First-principles data

Hf-substituted wurtzite AlN (cation-site fraction 6.25%) with compensating cation vacancies (cation-site fraction 2.08%) ((0001) film, -1% epitaxial strain, one Al$_{44}$Hf$_3$N$_{48}$ SQS supercell, single-domain state) was studied in DFT (r2SCAN) (remark: not checked against measurements), where its piezoelectric constant e33 equals 1.43 C/m², its piezoelectric constant e31 equals -0.60 C/m², its piezoelectric constant e15 equals -0.38 C/m² and its piezoelectric constant e31,f of a clamped film equals -1.04 C/m².
Zn-Zr co-doped wurtzite AlN with 25% Zn and 25% Zr on the cation sites (zero external stress, random alloy modelled by one Al$_{24}$Zn$_{12}$Zr$_{12}$N$_{48}$ SQS, no domain walls) was studied in r²SCAN+rVV10 (remark: not checked against measurements), where its piezoelectric constant e33 equals 2.74 C/m², its piezoelectric constant e31 equals -0.59 C/m², its piezoelectric constant e15 equals -0.30 C/m² and its piezoelectric constant e31,f of a clamped film equals -2.24 C/m².
Within DFT (LDA), Hf-substituted wurtzite Al$_{0.75}$Sc$_{0.25}$N (cation-site fraction 6.25%) with compensating cation vacancies (cation-site fraction 2.08%) (zero external stress, random alloy modelled by one Al$_{32}$Sc$_{12}$Hf$_3$N$_{48}$ SQS, no domain walls) (remark: not checked against measurements) is found to have a piezoelectric constant e33 of 3.03 C/m², a piezoelectric constant e31 of -0.76 C/m², a piezoelectric constant e15 of -0.23 C/m² and a piezoelectric constant e31,f of a clamped film of -2.80 C/m².
polar o-Hf$_{0.5}$Zr$_{0.5}$O$_2$ with 12.5% of the cations replaced by Sm and 3.12% of the O sites left vacant as compensation (stress-free, one Hf$_{14}$Zr$_{14}$Sm$_4$O$_{62}$ SQS, monodomain, 1 = long axis, 3 = polarization direction with fluorite as the nonpolar reference) was studied in DFT (LDA) (remark: not checked against measurements; the polar phase is strongly distorted; functionals disagree widely), where its piezoelectric constant e33 equals 0.92 C/m².
B-La co-doped wurtzite AlN with 4.17% B and 4.17% La on the cation sites (zero external stress, random alloy modelled by one Al$_{44}$B$_2$La$_2$N$_{48}$ SQS, no domain walls) was studied in DFT (r2SCAN) (remark: not checked against measurements), where its piezoelectric constant e33 equals 1.52 C/m², its piezoelectric constant e31 equals -0.53 C/m², its piezoelectric constant e15 equals -0.36 C/m² and its piezoelectric constant e31,f of a clamped film equals -0.99 C/m².
polar o-ZrO$_2$ with 6.25% of the cations replaced by Nd and 1.56% of the O sites left vacant as compensation ((001) layer strained biaxially by +2%, random alloy modelled by a single Zr$_{30}$Nd$_2$O$_{63}$ SQS, no domain walls, long axis as 1 and polarization direction as 3, fluorite taken as the nonpolar reference) was studied in r²SCAN+rVV10 (remark: not checked against measurements), where its piezoelectric constant e33 equals -2.25 C/m², its piezoelectric constant e31 equals -2.90 C/m², its piezoelectric constant e32 equals -2.21 C/m², its piezoelectric constant e15 equals -0.56 C/m² and its piezoelectric constant e24 equals 0.51 C/m².
Within DFT-PBEsol, polar orthorhombic HfO$_2$ (space group Pca2_1) with 3.12% of the cations replaced by Lu and 3.12% by Ta (stress-free, one Hf$_{30}$LuTaO$_{64}$ SQS, monodomain, 1 = long axis, 3 = polarization direction with fluorite as the nonpolar reference) (remark: not checked against measurements) is found to have a piezoelectric constant e33 of -1.33 C/m², a piezoelectric constant e31 of -1.60 C/m², a piezoelectric constant e32 of -1.40 C/m², a piezoelectric constant e15 of -0.23 C/m² and a piezoelectric constant e24 of 0.69 C/m².
wurtzite AlN in which Be replaces 8.33% of the cations and O replaces 8.33% of the anions (zero external stress, random alloy modelled by one Al$_{44}$Be$_4$N$_{44}$O$_4$ SQS, no domain walls) was studied in r²SCAN+rVV10 (remark: not checked against measurements), where its piezoelectric constant e33 equals 1.60 C/m², its piezoelectric constant e31 equals -0.38 C/m², its piezoelectric constant e15 equals -0.23 C/m² and its piezoelectric constant e31,f of a clamped film equals -0.80 C/m².
polar o-HfO$_2$ with 18.8% of the cations replaced by Fe and 4.69% of the O sites left vacant as compensation (stress-free, one Hf$_{26}$Fe$_6$O$_{61}$ SQS, monodomain, 1 = long axis, 3 = polarization direction with fluorite as the nonpolar reference) was studied in hybrid DFT (HSE06) (remark: not checked against measurements), where its piezoelectric constant e33 equals -1.33 C/m², its piezoelectric constant e31 equals -1.83 C/m², its piezoelectric constant e32 equals -1.31 C/m², its piezoelectric constant e15 equals -0.20 C/m² and its piezoelectric constant e24 equals 0.47 C/m².
Hf$_{0.5}$Zr$_{0.5}$O$_2$ in the polar orthorhombic phase (space group Pca2_1, No. 29) with uncompensated V_O on 3.12% of O sites ((111) layer strained biaxially by +2%, random alloy modelled by a single Hf$_{16}$Zr$_{16}$O$_{62}$ SQS, no domain walls, long axis as 1 and polarization direction as 3, fluorite taken as the nonpolar reference) was studied in DFT (LDA) (remark: not checked against measurements), where its piezoelectric constant e33 equals -1.76 C/m², its piezoelectric constant e31 equals -1.54 C/m², its piezoelectric constant e32 equals -1.53 C/m², its piezoelectric constant e15 equals -0.24 C/m² and its piezoelectric constant e24 equals 0.77 C/m².
Within DFT-PBEsol, Mg-Ti co-doped wurtzite AlN with 16.7% Mg and 16.7% Ti on the cation sites ((0001) film, +3% epitaxial strain, one Al$_{32}$Mg$_8$Ti$_8$N$_{48}$ SQS supercell, single-domain state) (remark: not checked against measurements; functionals disagree widely) is found to have a piezoelectric constant e33 of 3.37 C/m².
Within DFT (LDA), polar orthorhombic (Pca21) HfO2 with uncompensated vacancies on 3.12% of the O sites ((111) film at -2% biaxial strain, Hf32O62 cell, single domain, axis 1 the long one and 3 along the polarization as counted from fluorite) (remark: not checked against measurements) is found to have a piezoelectric constant e33 of -2.26 C/m², a piezoelectric constant e31 of -0.96 C/m², a piezoelectric constant e32 of -1.47 C/m², a piezoelectric constant e15 of -0.05 C/m² and a piezoelectric constant e24 of 0.77 C/m².
Pca21-phase Hf$_{0.5}$Zr$_{0.5}$O$_2$ with magnesium on 3.12% of its cation sites, 1.56% of its O sites vacant to compensate and a further 3.12% vacant without compensation (stress-free, one Zr$_{16}$Hf$_{15}$MgO$_{61}$ SQS, monodomain, 1 = long axis, 3 = polarization direction with fluorite as the nonpolar reference) was studied in DFT (LDA) (remark: not checked against measurements), where its piezoelectric constant e33 equals -1.54 C/m², its piezoelectric constant e31 equals -0.58 C/m², its piezoelectric constant e32 equals -1.17 C/m², its piezoelectric constant e15 equals 0.04 C/m² and its piezoelectric constant e24 equals 0.92 C/m².
polar orthorhombic (Pca21) ZrO2 with Ti on 6.25% of the cation sites ((001) film at -2% biaxial strain, one quasi-random Zr30Ti2O64 cell, single domain, axis 1 the long one and 3 along the polarization as counted from fluorite) was studied in DFT (r2SCAN) (remark: not checked against measurements), where its piezoelectric constant e33 equals -0.93 C/m², its piezoelectric constant e31 equals -1.59 C/m², its piezoelectric constant e32 equals -2.27 C/m², its piezoelectric constant e15 equals -0.21 C/m² and its piezoelectric constant e24 equals 0.89 C/m².
Within r²SCAN+rVV10, polar orthorhombic (Pca21) HfO2 with Er on 6.25% of the cation sites and compensating vacancies on 1.56% of the O sites ((111) film at +2% biaxial strain, one quasi-random Hf30Er2O63 cell, single domain, axis 1 the long one and 3 along the polarization as counted from fluorite) (remark: not checked against measurements) is found to have a piezoelectric constant e33 of -1.35 C/m², a piezoelectric constant e31 of -2.31 C/m², a piezoelectric constant e32 of -1.67 C/m², a piezoelectric constant e15 of -0.36 C/m² and a piezoelectric constant e24 of 0.62 C/m².
Y-substituted wurtzite AlN (8.33% cation-site substitution) ((0001) film, +1% epitaxial strain, one Al$_{44}$Y$_4$N$_{48}$ SQS supercell, single-domain state) was studied in r²SCAN+rVV10 (remark: not checked against measurements), where its piezoelectric constant e33 equals 1.90 C/m², its piezoelectric constant e31 equals -0.60 C/m², its piezoelectric constant e15 equals -0.27 C/m² and its piezoelectric constant e31,f of a clamped film equals -1.30 C/m².